First-principles data

Hf2TeSe [P-6m2] by r²SCAN → volume 21.3 Å³/atom
Hg2Zn3Te5 [Cmc21] by r2SCAN+rVV10 → theoretical density 6.72 g/cm^3, signed distance to the hull of all other phases (positive above) 9 meV per atom, cohesive energy 2.28 eV per atom
TiW2O7 [P21] by r2SCAN+U+rVV10 → magnetic moment per atom 0.00 μB per atom
RhBO3 [R-3c] by r2SCAN+rVV10 → theoretical density 6.01 g/cm^3, signed distance to the hull of all other phases (positive above) -42 meV per atom, cohesive energy 5.91 eV per atom
MgZn3O4 [I4/mmm] by AFQMC on cohesion (against r2SCAN) → AFQMC correction to the cohesive energy 0.00 eV per atom
HfNbFeC [I4mm] by r²SCAN → volume 13.9 Å³/atom
MgB3C2N [C2/c] by diffusion Monte Carlo on cohesion (with LDA's fixed nodes) → atomisation energy per atom calculated with diffusion QMC 6.16 eV per atom
ZnHfRuO6 [Pna21] by r²SCAN (remark: the magnetic order is undecided) → magnetic moment per atom 0.00 μB per atom